Simulation summary

Ir₂ZrIn (space group Pmmm, No. 47) by DFT-r2SCAN -> intensity reflection coefficient at 450 nm 52 %, intensity reflection coefficient at 550 nm 49 %, intensity reflection coefficient at 633 nm 49 %, intensity reflection coefficient at 650 nm 49 %
CoMnCr₄S₈ (space group F4̄3m, No. 216) by DFT-r2SCAN -> S 3p orbital occupancy per atom 4.8, sulfur 3p band centre (filled states only, valence band top at zero) -3.22 eV